First-principles data

crystal	theory	result
Se replacing Ge in layer 1 at an amorphous Ti0.33(Si,Ge)0.67 contact to Si0.5Ge0.5 (sample 2, site 3, nearest neighbours: 1 Ti, 2 Ge, 1 Si)	r2SCAN (VASP, relaxed)	segregation energy from the bulk -1.49 eV; shift of the electron barrier -0.641 eV; volume added by the dopant 4.23 Å³
O2 interacting with the Ru(0001) slab carrying 1/4 ML of chemisorbed oxygen	BEEF-vdW (Quantum ESPRESSO)	O2 dissociation barrier 0.00 eV; O2 dissociative adsorption energy -4.00 eV; work function before O2 arrives 5.40 eV
B for Ge in the film (site 3, with 5 Ti and 2 Ge as neighbours) at a contact of amorphous Ti0.50Ge0.50 on Ge, sample 1	PET-MAD (a learned potential, unrelaxed)	segregation energy from the bulk 0.352 eV
Ru (10-11) GB decorated with Cl on the contracted substitutional site	LDA (SIESTA, on a learned potential's structure, single-ζ)	specific resistance 0.7004 fΩ m²
P in a void of the film (site 2, with 3 Zr and 3 Si as neighbours) at a contact of amorphous Zr0.50Si0.50 on Si, sample 2	r2SCAN meta-GGA	volume added by the dopant 4.47 Å³; energy left once the dopant is taken out -0.00084 eV; volume change left once the dopant is taken out, in size 0.26 Å³
oxygen on a monolayer of V on Pt on Pd(111)	PET-MAD (a learned potential)	O adsorption energy at 1/4 ML -6.47 eV; O adsorption energy from 1/4 to 1/2 ML -6.19 eV; O adsorption energy from 1/2 to 1 ML -5.28 eV; upright O vibration at 1/4 ML 494 cm⁻¹
Σ9(114) Cu with S_Cu at the tight GB site	r2SCAN meta-GGA	segregation energy per defect -0.0714 eV; excess volume 0.883 Å
a-Ti0.50(Si,Ge)0.50/Si0.5Ge0.5 (contact sample 1, dopant: Ga on Ge, plane 4, site 4, NN: 2 Ge, 2 Si)	a tunnelling model on HSE06 + SOC	log10 of the contact resistivity in Ω cm² -9.31